| formula | symmetry | case | method | remark | result |
|---|---|---|---|---|---|
| HfPt$_{3}$S$_{3}$Te$_{2}$Se$_{3}$ | - | free-standing 2D crystal | PBEsol | - | ⟨d$_{NN}$⟩ 2.478 Å; vertical distance between the top and bottom atoms 3.342 Å; a-axis length 3.695 Å; unit-cell edge length b 12.51 Å; average distance d$_{avg}$ from Se to the 3 nearest atoms 2.551 Å; average distance d$_{avg}$ from Te to the 3 nearest atoms 2.685 Å |
| pyrite iron disulfide (001) surface | Pa$\bar{3}$, cubic | d$_{slab}$ = 5.3 Å | PW91 | doubtful | electron affinity 4.44 eV |
| hexagonal CaGa$_{2}$P$_{2}$ | P6$_{3}$/mmc, hexagonal | neutral H interstitial, 30 atoms per supercell, pure elements as reference | PET-OMat-S (machine-learned potential) | - | ΔE$_{f}$ 0.95 eV |
| rhombohedral ordered HgSe$_{0.5}$Te$_{0.5}$ (11$\bar{2}$0) surface | R3m, rhombohedral | d$_{slab}$ = 11.2 Å | HSEsol | - | computed electronic band gap 0.89 eV |